formula & symmetry & system & functional & result \\
\hline
SbTe₅ & P2/m & under biaxial strain of +1% in the (001) plane & r2SCAN & longest distance from Sb to its first shell of neighbours 3.142 Å; strain normal to the (001) plane -1.392 % \\
In₆P₄SbAs & Cm & under biaxial strain of +1.5% in the (010) plane & r2SCAN & longest distance from Sb to its first shell of neighbours 2.800 Å; strain normal to the (010) plane -0.969 % \\
Y₃LaSb₂Se₂ & Pm & under biaxial strain of -1% in the (100) plane & r2SCAN & longest distance from Sb to its first shell of neighbours 3.139 Å; strain normal to the (100) plane 1.017 % \\
antimony trisulfide & P2₁/c & under biaxial strain of +1.6% in the (010) plane & r2SCAN+D3(BJ) & longest distance from Sb to its first shell of neighbours 2.524 Å; strain normal to the (010) plane -0.841 % \\
Ga₂AsSb & Cm & uniaxial [100] strain of +3% & r2SCAN & longest distance from Sb to its first shell of neighbours 2.680 Å; mean transverse strain -0.520 % \\
Al₃Ga₅Sb₄As₄ & Amm2 & uniaxial [100] strain of -1.5% & r2SCAN & longest distance from Sb to its first shell of neighbours 2.636 Å; mean transverse strain 0.338 % \\